## β-Si₃N₄(0001) terminated with 6.0 NH₂ and 6.0 NH groups per nm², reaction N-H* + Mn(EtCp)2 → N-Mn(EtCp)* + EtCpH (first ligand exchange), 1.50 nm² slab cell
HSE06-D3(BJ)//r²SCAN+rVV10 results
remark: r2SCAN+rVV10 missed its lab check on barriers; a higher saddle may lie on the way; a spin crossing wasn't calculated; the gas's spin state is unsure
ETS relative to separated reactants: 0.19 eV